When MgTe (R-3m) (-0.5% biaxial strain in the (0001) plane) is calculated with rev-vdW-DF2 (remark: without LO-TO splitting), the highest-frequency Γ mode without LO–TO splitting is 254 cm-1.